## C₂F₃O₂⁻(aq), singlet; ligand, in any protonation state: trifluoroacetate
B3LYP-D4/C-PCM with no outer waters results
largest harmonic wavenumber: 1683 cm-1

## OH-terminated amorphous SiO₂ (4.1 OH/nm²), reaction O-H* + O-GaMe2* → (O)2GaMe* + CH4 (later ligand exchange; following O-H* + GaMe3 → O-GaMe2* + CH4; the grafted Ga is bonded to one O and one OH of the surface), periodic surface cell, 1.45 nm²
transition-state theory on ωB97M-V//r2SCAN+rVV10 results
remark: r2SCAN+rVV10 missed its lab check on barriers; one patch of a glass that a learned potential made
lg(k/s⁻¹) at 100 °C: -4.9
lg(k/s⁻¹) at 200 °C: -1.1
lg(k/s⁻¹) at 300 °C: 1.3
lg(k/s⁻¹) at 400 °C: 3.0

## monoclinic HfO₂ [P2₁/c], iron replacing hafnium, most favourable atomic arrangement for each defect charge
HSE06 hybrid DFT results
remark: the supercell may bias an open shell's anisotropy; not checked against measurements
formation energy relative to the unstrained crystal at -1.5% hydrostatic volume strain, charge -2, Fermi energy at the valence band edge: 75 meV
formation energy relative to the unstrained crystal at +1.5% hydrostatic volume strain, charge -2, Fermi energy at the valence band edge: -49 meV
change in defect formation energy at -2% biaxial strain in the (001) plane for charge state -2, with the Fermi level at the VBM: 208 meV
change in defect formation energy at +2% biaxial strain in the (001) plane for charge state -2, with the Fermi level at the VBM: -176 meV
ΔE^f (q = -2, EF = Ev, σ ∥ [100], ε = -1%): 93 meV
ΔE^f (q = -2, EF = Ev, σ ∥ [100], ε = +1%): -94 meV

## gas-phase dissociative ionization e⁻ + W(NtBu)2(NMe2)2 → W(NtBu)(NMe2)2 + NtBu⁺ (rearranged) + 2 e⁻
r2SCAN-D4//ωB97X-D3(BJ) results
remark: not checked against measurements
thermodynamic threshold energy at 0 K: 11.32 eV

## single tungsten adatom on suspended monolayer PtSe₂ (1T polytype) without defects
r2SCAN+rVV10 results
remark: this method missed its lab check; may not be converged
maximum binding energy over all sites, relative to the free atom (positive = bound): 5.49 eV
relative energy of the permeation transition state (reference: isolated atom): -4.43 eV
most favourable site energy per W atom relative to bulk W: 2.87 eV
saddle-point energy for W permeation through the sheet, relative to bulk W: 3.93 eV

## otherwise H-passivated Si(110) surface, reaction Br* + H* → HBr(g) (recombinative desorption) at two bonded surface atoms (Si-Br and Si-H), periodic surface cell, 1.25 nm²
HSE06-D3(BJ)//r2SCAN+rVV10 results
remark: r2SCAN+rVV10 missed its lab check on barriers; the saddle may be that of another motion
barrier height: 2.83 eV
reverse activation energy from the adsorbed products: 0.06 eV
overall barrier height, largest energy difference between any state and a later, higher one, counting desorption: 3.17 eV

## antiparallel PtS₂ homobilayer switching from AbC AcB to AbC BaC stacking by interlayer sliding, with -4% biaxial strain applied, stacking notation starts at the bottom, capitals mark anions
optB86b-vdW results
remark: not checked against measurements; sensitive to the choice of valence shells
shear-type domain boundary energy (Frenkel-Kontorova): 0.769 eV/nm
tensile domain-wall energy per unit length in the FK model: 1.356 eV/nm
tensile soliton width (Frenkel-Kontorova model): 5.49 nm

## the gas-phase dissociative ionization e⁻ + LiF → Li + F⁺ + 2 e⁻
PBE0-D3(BJ)//ωB97X-D3(BJ) results
remark: not checked against measurements
thermodynamic threshold energy at 0 K: 23.04 eV